Computed values

Tb2TeS [No. 194] by DFT (r2SCAN) → energy of formation -1.98 eV/atom
Mn5GeSi2 [No. 38] by DFT (r2SCAN) → energy of formation -0.31 eV/atom
Ti2GeC MAX phase [P63/mmc] by r2SCAN+rVV10 → energy of formation -0.92 eV/atom
SnSe3 [No. 11] by r2SCAN+rVV10 → energy of formation -0.18 eV/atom